Calculated properties

out-diffusion of O at Si-terminated C49-TiSi2(021), axes a < c < b, the most weakly bound atom of an adsorbed layer of 4.9 O atoms/nm² (4 per cell), with the others left on the surface, from its most stable site 2.37 to 4.73 Å deep to that up to 2.37 Å deep by rev-vdW-DF2 + harmonic transition-state theory (remark: not checked against measurements; the real surface would probably be partly covered by its own adatoms) → decadic logarithm of the 200 °C rate coefficient in s⁻¹ 6.5, decadic logarithm of the 300 °C rate coefficient in s⁻¹ 7.6, decadic logarithm of the 400 °C rate coefficient in s⁻¹ 8.4
O vacancy near an interface of the Hf0.5Zr0.5O2/SiO2/Si(001) stack, 2.1 Å into the amorphous SiO2 from interface 2, the first interface of SiO2 with Hf0.5Zr0.5O2, at a site bonded to 2 Si by HSE (remark: one site in one model) → net spin magnetic moment in charge state +1 1 μB, smallest Si-Si interatomic distance across the vacant site (charge state +1) 5.11 Å, highest Hirshfeld atomic spin density, on Si, q = +1 0.66 μB
a-GaZnO (Ga:Zn = 5:1), O atom (bonded to 3 Ga at 1.84 to 2.00 Å), defect-free quenched configuration #5 by HSE06 on r2SCAN geometries (remark: such values missed their lab check; a learned potential made the glass) → oxygen-17 quadrupolar coupling C_Q 5.70 MHz
the gas-phase protolysis YCl3 + (CH3)2NNH2 → Y(CH3N(CH3)NH)Cl2 + HCl by ωB97X-D3(BJ) → r_Y–N (new bond in product 1) 2.12 Å, BO_Mayer(Y–N) of the new bond in product 1 1.16, Hirshfeld partial charge on the Y atom of the first product 0.77 e, newly formed H–Cl bond distance in product 2 1.28 Å, second-product Mayer bond order for the newly created H–Cl bond 0.99